First-principles data

* transition state (TS) of the gas-phase silylation Ta(N(CH3)2)5 + Si2H6 → Ta(N(CH3)2)4(SiH3) + SiH3N(CH3)2, along the singlet reaction coordinate: ωB97X-D3(BJ) Ta-N distance (breaking bond) 2.27 angstrom, Ta–N Mayer BO (bond being broken) 0.45, breaking Si–Si bond length 2.39 angstrom, Mayer BO (Si-Si, breaking) 0.83, d(Ta–Si) of the forming bond 3.17 angstrom, MBO(Ta···Si) for the bond being formed 0.26